Simulation summary

(2×1)-reconstructed bare diamond(100) surface with unbuckled dimers, surface C atom (bonded to 3 C, and to Cl of the adsorbate; 0.1 Å above the adsorbate-free surface's top heavy atom) beside intact adsorbed MoO2Cl2, adsorption density 0.99 nm⁻²
functional: r2SCAN+rVV10
remark: partly dissociated, with a bond stretched by over 18%
minimum bond distance r_min(C–C): 1.50 angstrom
largest bonded C–C distance: 1.65 angstrom
C(surface)-Cl(adsorbate) bond distance: 1.79 angstrom